First-principles data

Q: What does r²SCAN+rVV10 on rescaled r²SCAN geometries give for F trapped at a vacancy of Rh in cubic AlRh in Pm3̄m, #221 (F coordinated by 2 Al, vacancy formation energy included, F referenced to F₂ gas and removed Rh to elemental Rh) (remark: not checked against measurements)?
A: The solution energy (without zero-point energy) is 0.03 eV and the solution energy (with zero-point energy from r2SCAN) is 0.03 eV.

Task: estimate the r2SCAN meta-GGA result for interstitial P in cubic Ir in Fm3̄m, #225 (lowest-energy site, P coordinated by 6 Ir, P from PH₃ with H₂ released) (remark: not checked against measurements; the small cell strains the interstitial, raising its energy).
Answer: solution energy (without zero-point energy) 3.30 eV and solution energy (with zero-point energy) 3.15 eV

Q: What does r2SCAN meta-GGA give for Ru interstitial in a-HfO₂ (charge +4, Fermi level at the gap centre, ⟨lowest-energy site⟩ averaged over the simulation cells) (remark: not checked against measurements; a learned potential made the glass)?
A: The solution energy (against bulk Ru) is 4.41 eV and the solution energy (against a free Ru atom) is -1.86 eV.

Q: What does PBEsol on r²SCAN geometries give for an extra Zn atom in amorphous Si3N4 (charge +2, Fermi level at mid-gap, mean over cells' lowest sites) (remark: not checked against measurements; a learned potential made the glass; the guest binds to a flaw of the glass in some cells)?
A: The solution energy (against bulk Zn) is 1.24 eV and the solution energy (against a free Zn atom) is -0.34 eV.

Q: What does RPBE on r²SCAN geometries give for W on Ti's site in TiSi2 in Fddd (remark: not checked against measurements)?
A: The solution energy (against bulk W and bulk Ti) is 0.53 eV.

Q: What does r2SCAN meta-GGA give for Cl trapped at a vacancy in cubic Pt in Fm3̄m, #225 (relative to the vacancy-free host, Cl adjacent to 9 Pt, HCl as Cl source and H₂ as by-product) (remark: not checked against measurements; run without spin, though r2SCAN would give the crystal moments)?
A: The solution energy (without zero-point energy) is 3.57 eV and the solution energy (with zero-point energy) is 3.55 eV.

Task: estimate the DD-PBE0 on r²SCAN geometries result for In interstitial in a-Ta₂O₅ (charge +1, Fermi level at the gap centre, ⟨lowest-energy site⟩ averaged over the simulation cells) (remark: not checked against measurements; a learned potential made the glass).
Answer: solution energy (against a free In atom) -2.71 eV

Task: estimate the r2SCAN meta-GGA result for O trapped at a vacancy in cubic Ag in Fm3̄m, #225 (relative to the vacancy-free host, O adjacent to 4 Ag, H₂O as O source and H₂ as by-product) (remark: not checked against measurements).
Answer: solution energy (without zero-point energy) 2.96 eV and solution energy (with zero-point energy) 2.69 eV

Q: What does RPBE on rescaled r²SCAN geometries give for O trapped at a vacancy of Al in IrAl in Pm-3m (O next to 4 Al and 1 Ir, one Ir atom moved from its own site to a site of Al, including the vacancy's formation, O taken from O2 gas, removed Al referred to the pure element) (remark: not checked against measurements; the real crystal is probably full of vacancies, unlike this ideal one)?
A: The solution energy (without zero-point energy) is 1.91 eV and the solution energy (with zero-point energy from r2SCAN) is 1.94 eV.

Task: estimate the RPBE on r²SCAN geometries result for Ga substituting for Sc in cubic ScAl₃ in Pm3̄m, #221 (remark: not checked against measurements).
Answer: solution energy (against bulk Ga and bulk Sc) 2.51 eV

Task: estimate the r2SCAN meta-GGA result for an extra Ir atom in amorphous Mo2C (relaxed from the largest voids, mean over sites) (remark: not checked against measurements; a learned potential made the glass).
Answer: solution energy (against bulk Ir) 0.82 eV

Task: estimate the RPBE on r²SCAN geometries result for In interstitial in a-Ta₂N (initially placed in the largest voids and relaxed, averaged over sites) (remark: not checked against measurements; a learned potential made the glass).
Answer: solution energy (against bulk In) 1.55 eV

Task: estimate the r²SCAN on r²SCAN+rVV10 geometries result for one Ne atom in amorphous SiO₂ (low density) (lowest-energy site in one cell, centered 3.07 Å from the nearest atom of the pristine glass, shortest contact Ne–O 3.08 Å) (remark: not checked against measurements; the glass is a bond-switching model).
Answer: solution energy (from the free gas, negative if bound) -0.04 eV

Q: What does PBEsol on r²SCAN geometries give for Cu on Si's site in NiSi in Pnma (rich limits set by the pure elements or spontaneous vacancies, ignoring other compounds) (remark: not checked against measurements)?
A: The solution energy (Ni-rich, Cu from bulk Cu) is 0.10 eV and the solution energy (Si-rich, Cu from bulk Cu) is 1.28 eV.

Q: What does optB86b-vdW on r²SCAN geometries give for interstitial Co in hexagonal WC in P6̄m2, #187 (remark: not checked against measurements)?
A: The solution energy (against bulk Co) is 5.54 eV.

Q: What does r2SCAN meta-GGA give for an interstitial Ca atom in a-SiOₓ (x = 1.5) (for q = 0, averaged over cells with only the lowest-energy site of each counted) (remark: not checked against measurements; the glass is a bond-switching model; charge or spin leaves the guest in some cells; the glass settled further in some cells)?
A: The solution energy (against bulk Ca) is -0.24 eV and the solution energy (against a free Ca atom) is -2.35 eV.

Q: What does PBEsol on r²SCAN geometries give for Ag substituting for Ta in cubic TaC in Fm3̄m, #225 (rich conditions defined by equilibrium with the elemental solids or by vacancy formation energies falling to zero, other intermetallic or compound phases disregarded) (remark: not checked against measurements)?
A: The solution energy (Ta-rich, Ag from bulk Ag) is 4.90 eV and the solution energy (C-rich, Ag from bulk Ag) is 4.47 eV.

Task: estimate the r2SCAN meta-GGA result for Mo interstitial in a-GeO₂ (charge +2, Fermi level at the gap centre, ⟨lowest-energy site⟩ averaged over the simulation cells) (remark: not checked against measurements; a learned potential made the glass).
Answer: solution energy (against bulk Mo) -0.47 eV and solution energy (against a free Mo atom) -6.09 eV

Q: What does rev-vdW-DF2 on r²SCAN+rVV10 geometries give for one H2 molecule in organosilica glass (SiCOH) with Si:CH3 = 3:2 (model composition Si₂₇C₁₈O₄₅H₅₄) (guest in the most stable position of one cell, its centre 2.83 Å from the nearest atom of the empty glass, nearest guest–host pair H–H at 2.81 Å) (remark: not checked against measurements; the glass is a bond-switching model)?
A: The solution energy (from the free gas, negative if bound) is -0.16 eV.

Task: estimate the r2SCAN meta-GGA result for Mg interstitial in a-Ta₂N (initially placed in the largest voids and relaxed, averaged over sites) (remark: not checked against measurements; a learned potential made the glass; the glass settled further at some sites).
Answer: solution energy (against bulk Mg) 0.65 eV

Q: What does HSE06 on r²SCAN geometries give for an extra Cu atom in organosilicate glass (SiCOH) with one methyl group to three Si (charge +1, Fermi level at the gap centre, ⟨lowest-energy site⟩ averaged over the simulation cells) (remark: not checked against measurements; the glass is a bond-switching model)?
A: The solution energy (against a free Cu atom) is -1.44 eV.

Q: What does PBEsol on rescaled r²SCAN geometries give for H trapped at a vacancy of Al in hexagonal AlTa₂C in P6₃/mmc, #194 (H coordinated by 3 Ta, vacancy formation energy included, H referenced to H₂ gas and removed Al to elemental Al) (remark: not checked against measurements)?
A: The solution energy (without zero-point energy) is 2.03 eV and the solution energy (with zero-point energy from r2SCAN) is 2.11 eV.

Task: estimate the r²SCAN+rVV10 result for one H2 molecule in amorphous-phase Si₄O₅N₂ (lowest-energy site in one cell, centered 3.17 Å from the nearest atom of the pristine glass, shortest contact H–O 2.89 Å) (remark: not checked against measurements; a learned potential made the glass).
Answer: solution energy (from the free gas, negative if bound) -0.15 eV and zero-point correction to the solution energy 0.05 eV

Task: estimate the PBEsol on rescaled r²SCAN geometries result for H trapped at a vacancy of Rh in RhSi in Pnma (H next to 1 Rh and 1 Si, including the vacancy's formation, H taken from H2 gas, removed Rh referred to the pure element) (remark: not checked against measurements).
Answer: solution energy (without zero-point energy) 2.98 eV and solution energy (with zero-point energy from r2SCAN) 3.05 eV